La2PtCu (space group Pmc21)
functional: r2SCAN meta-GGA
unscreened plasma energy of free electrons: 3.12 eV
least unscreened plasma energy over polarisations: 3.02 eV
lowest plasmon: 11.23 eV
plasmonic quality −ε1/ε2 at 633 nm: 0.20
sunlight absorbed by an opaque piece: 42 %
daylight through a 10 nm film: 33 %

Pd12TaLa3 (space group #123)
functional: r2SCAN meta-GGA
unscreened plasma energy of free electrons: 3.10 eV
least unscreened plasma energy over polarisations: 2.73 eV
lowest plasmon: 10.19 eV
sunlight absorbed by an opaque piece: 50 %
daylight through a 10 nm film: 18 %
width of hyperbolic range: 0.00 eV

Al2NiSi (space group #164)
functional: r2SCAN meta-GGA
unscreened plasma energy of free electrons: 6.53 eV
least unscreened plasma energy over polarisations: 6.06 eV
lowest plasmon: 17.45 eV
plasmonic quality −ε1/ε2 at 633 nm: 0.23
sunlight absorbed by an opaque piece: 38 %
daylight through a 10 nm film: 26 %

PtNiCo (space group #107)
functional: r2SCAN meta-GGA
unscreened plasma energy of free electrons: 6.68 eV
least unscreened plasma energy over polarisations: 5.62 eV
plasmonic quality −ε1/ε2 at 633 nm: 0.35
sunlight absorbed by an opaque piece: 28 %
daylight through a 10 nm film: 16 %
width of hyperbolic range: 0.00 eV